the (42-61) twin boundary in hexagonal close-packed ruthenium was studied in DFT (r2SCAN), where its shortest Ru-Ru distance equals 2.39 Å. RuAl (space group Pm-3m) (in compression along [110], other stresses relaxed) was studied in DFT (r2SCAN) (remark: run without spin, though a magnetic state lies lower at the highest stress; past the first instability in r2SCAN), where its shortest Ru-Ru distance (among the unstrained crystal's neighbours, at the highest stress) equals 2.84 Å, its longest Ru-Ru distance (among the unstrained crystal's neighbours, at the highest stress) equals 3.25 Å, its shortest Al-Al distance (among the unstrained crystal's neighbours, at the highest stress) equals 2.84 Å, its longest Al-Al distance (among the unstrained crystal's neighbours, at the highest stress) equals 3.25 Å, its shortest Ru-Al distance (among the unstrained crystal's neighbours, at the highest stress) equals 2.44 Å and its longest Ru-Al distance (among the unstrained crystal's neighbours, at the highest stress) equals 2.72 Å.